We ran DD-r2SCANH on AlScY2S6 in R3, No. 146 and found that its computed band gap is 3.27 eV.